We ran detailed balance with unit sticking on optB88-vdW//rev-vdW-DF2 on SiHI3(ads) on NiSi2(111) with Si termination (remark: the same calculation in rev-vdW-DF2 missed its lab check on binding energies) and found that its lg(k_des/s⁻¹) at T = 200 °C is 9.2, its lg(k_des/s⁻¹) at T = 300 °C is 10.5 and its lg(k_des/s⁻¹) at T = 400 °C is 11.4.

We ran rev-vdW-DF2//r2SCAN+rVV10 on the reaction AlMe2(OiPr) → C5H12AlO* + H* (by C-H scission; AlMe2(OiPr) = isopropoxodimethylaluminium) on bare Cu(111) surface (lateral cell area: 0.88 nm²) (remark: not checked against measurements) and found that its energy of the adsorbed products relative to the separated reactants is -0.57 eV.